Computed values

an isolated Si adatom on Co(0001) was studied in RPBE, where its minimum adatom–Co distance in the ground-state adsorption geometry equals 2.27 Å, its height h at the preferred adsorption site, above the top atom of the clean surface equals 1.71 Å, its Bader charge in the most favourable adsorption site equals 0.26 e, its absolute value of the Hirshfeld-projected spin moment on the adatom, most stable site equals 0.16 μB and its E_hcp − E_fcc equals -0.043 eV.